First-principles data

Q: What does GGA-PBEsol give for ScRuGa (Imma, No. 74)?
A: The formation energy per atom is -0.6 eV atom⁻¹.

Q: What does LDA give for ZnSnCl6 (R-3)?
A: The formation energy per atom is -1.1 eV atom⁻¹.